Simulation summary

| crystal | system | method | remark | bond length d_O–C in the product for the bond formed in the reaction [Å] |
|---|---|---|---|---|
| non-crystalline SiO2 bearing 4.1 fluorine atoms per nm² | etch step (*O)SiF3 + COF2(g) → *OCOF + SiF4(g) (COF2 breaking the last Si-O back bond; once the site has reacted with 1 HF), initial d(Si-F) = 1.56, 1.57, 1.57 Å and d(Si-O) = 1.61 Å at the reacting Si, 1.61 Å bond broken, cell area 1.45 nm² | r2SCAN+rVV10 | one patch of a glass that a learned potential made; one site of one small amorphous model; the surface is metastable, as it has a lower form | 1.32 |